DFT results

| Formula | System | Theory | Remark | Nuclear quadrupole coupling constant C_Q of ¹⁷O [MHz] | Electric-field-gradient (EFG) asymmetry η |
|---|---|---|---|---|---|
| amorphous Ga<sub>2</sub>O<sub>3</sub> | O atom (neighbours Ga at 1.86 Å (which has 4 O), Ga at 1.87 Å (4 O), Ga at 1.92 Å (4 O); 2.36 Å from the defect) at an O vacancy (charge 0; the missing O was bonded to 3 Ga; nearest metals Ga at 1.6 Å, Ga at 1.8 Å, Ga at 2.1 Å, Ga at 3.1 Å and Ga at 3.3 Å) | HSE06 on r2SCAN geometries | such values missed their lab check; a learned potential made the glass | 6.70 | 0.44 |